Q: What does PBE+D3(BJ) give for TaWSe2Te2 in P3m1 (-1.5% biaxial strain in the (0001) plane) (remark: doubtful)?
A: The average DOS within approximately ±0.4 eV of the Fermi level is 0.484 states/eV per atom.